Calculated properties

DFT (LDA) gives a (010) slab of AgAlSSe [Cc, monoclinic] (4.1 Å film) (remark: doubtful: it includes the strain energy of another functional's geometry) a surface energy γ of 0.47 J m-2. PET-OMat-S (machine-learned potential) predicts that a (10-10) slab of BaZnO$_{2}$ [P3$_{1}$21, trigonal] (6.8 Å film) has a surface energy γ of 0.74 J m-2. DFT (LDA) gives a (11-20) slab of MgZnO$_{2}$ [R3m, rhombohedral] (4.8 Å film) a surface energy γ of 1.45 J m-2. r2SCAN+rVV10 predicts that a (100) slab of Ti$_{2}$PtNiSi$_{2}$ [Pmn2$_{1}$, orthorhombic] (5.6 Å film) (remark: doubtful: it includes the strain energy of another functional's geometry) has a surface energy γ of 2.79 J m-2.